Computed values

Formula; Symmetry; experimental value; Method; Result
cubic RuPdAs; F-43m, cubic; -; HSE06; "elastic constant C44 57.31 GPa; Poisson's ratio (Hill average) 0.332; longitudinal speed of sound in a polycrystal 5.527 km/s; transverse speed of sound in a polycrystal 2.769 km/s; elastic Debye temperature 370.9 K"
tetragonal CuAl2AsSe2; I-4m2, tetragonal; -; PET-OMat-S (machine-learned potential); "elastic constant C44 41.89 GPa; Poisson's ratio (Hill average) 0.290; longitudinal speed of sound in a polycrystal 5.009 km/s; transverse speed of sound in a polycrystal 2.726 km/s; elastic Debye temperature 320.1 K"
Ti2RuCu; Fm-3m; -; BEEF-vdW; "elastic constant C44 73.59 GPa; Drude plasma energy (mean over directions) 3.877 eV; resistivity times mean free path, ρλ (mean over directions) 10.72 10⁻¹⁶ Ω m²; Poisson's ratio (Hill average) 0.383"
cubic LiYPdSi; F-43m, cubic; -; BEEF-vdW; "elastic constant C44 51.51 GPa; Poisson's ratio (Hill average) 0.317; longitudinal speed of sound in a polycrystal 5.060 km/s; transverse speed of sound in a polycrystal 2.620 km/s; elastic Debye temperature 340.1 K"
Ca2Pd; I4/mmm; -; SevenNet-0 (machine-learned potential); "elastic constant C44 10.86 GPa; Poisson's ratio (Hill average) 0.292; longitudinal speed of sound in a polycrystal 3.510 km/s; transverse speed of sound in a polycrystal 1.903 km/s; elastic Debye temperature 206.6 K"
NaAg2InCl6; R3; -; MACE-MPA-0 (machine-learned potential); "elastic constant C44 4.78 GPa; Poisson's ratio (Hill average) 0.391; longitudinal speed of sound in a polycrystal 3.049 km/s; transverse speed of sound in a polycrystal 1.288 km/s; elastic Debye temperature 146.8 K"
tetragonal SrNi2B2N; I4/mmm, tetragonal; -; SevenNet-0 (machine-learned potential); "elastic constant C44 45.31 GPa; Poisson's ratio (Hill average) 0.371; longitudinal speed of sound in a polycrystal 6.325 km/s; transverse speed of sound in a polycrystal 2.868 km/s; elastic Debye temperature 426.2 K"
hexagonal RuRh3; P-6m2, hexagonal; Rh0.75Ru0.25 (alloy, Fm-3m): Debye temperature = 396.9 K (calorimetric, from 1.4 to 4.2 K data, low-temperature specific heat); SevenNet-0 (machine-learned potential); "elastic constant C44 50.59 GPa; Poisson's ratio (Hill average) 0.401; longitudinal speed of sound in a polycrystal 5.244 km/s; transverse speed of sound in a polycrystal 2.131 km/s; elastic Debye temperature 296.2 K"